Computed values

| formula | system | functional | remark | transition level above valence band of amorphous Si3N4 (+1/0) [eV] |
|---|---|---|---|---|
| an N vacancy near the interface of SiO2 on Si3N4 (model 2) | 1.2 Å into the amorphous Si3N4 from interface 2, at a site bonded to 3 Si | TASK | one site in one model; a metastable level in HSE06; the defect moves or rebonds away from this site; the same calculation in HSE06 missed its lab check | 2.28 |